Calculations on ordered Hf0.25Ti0.75N(201) surface in Cmmm with RPBE (remark: on (201), N next to Hf, H to Hf and N) yield a dissociative adsorption barrier of gas-phase NH3 (RPBE) of 0.23 eV, a RPBE energy barrier for NH3 dissociation from the molecularly adsorbed state of 0.80 eV and a RPBE transition-state energy for NH3 dissociation of 0.226 eV.
Calculations on ScZnGa2(111) surface in P4/mmm with r2SCAN yield a surface formation energy of 1.4 J m-2.
Calculations on V3Co in Fm-3m with r2SCAN yield a cell volume per atom of 12 Å^3/atom.
Calculations on Ti6NiC4 in C2/m with r2SCAN yield a calculated density of 4.86 g cm⁻³, a formation energy with respect to competing phases of 152 meV atom⁻¹, an atomisation energy per atom of 6.46 eV/atom and a DOS at the Fermi level of 0.57 per eV per atom.
With HSE06, we obtain for Sc2TiO5 in Cmcm a computed bandgap of 4.9 eV.
Calculations on Sm3InC(111) surface in Pm-3m with r2SCAN yield an electron work function of 3.2 eV.
With r²SCAN+rVV10, we obtain for α-Zn2V2O7 a self-trapping energy EST for electrons of 0.28 eV and a self-trapped electron level depth of 0.76 eV.
With HSE06, we obtain for Mg2TeO5 in C2/c a magnetic moment per atom of 0.0 μB per atom.
With r²SCANh, we obtain for Be16Ge8Si8P31N in P1 a formation enthalpy of -0.4 eV/atom.
In experiments on K4SnSe4 (orthorhombic), the density is 3.13 g/cm³ (single crystal, calculated from X-ray cell). Calculations on K4SnSe4 in Pnma with r²SCAN+rVV10 yield a calculated density of 3.21 g cm⁻³, a formation energy with respect to competing phases of -34 meV atom⁻¹ and an atomisation energy per atom of 3.20 eV/atom.
With r2SCAN, we obtain for Co4Cd in I4/m a formation enthalpy of 0.2 eV/atom.
Calculations on ScNbNi2Sn2 in I-42d with r²SCAN+rVV10 yield a magnetic moment per atom of 0.0 μB per atom.
With HSE06, we obtain for TbP3S6 in P21/m (remark: 4f levels left out) a computed direct gap Eg^dir of 0.99 eV.
With r²SCAN+U, we obtain for Sr16Cu7TiO28 in P1 a formation enthalpy of -2.4 eV/atom.
Calculations on MgMn9Co8Al18 in C2/m with r2SCAN yield a maximum on-site magnetic moment of 3.07 μB, a magnetic polarization J of 0.59 T, a magnitude of the spin polarization at the Fermi level of 21 % and an energy by which FM order is favored over the best competing order of 33 meV per magnetic atom.
With the study of doping limits (r²SCAN, against HSE06's band edges), we obtain for AgCuHgSiSe4 in I-4 an n-type doping limit below the CBM of 0.08 eV and an EF − EV at the p-type doping limit of 0.47 eV.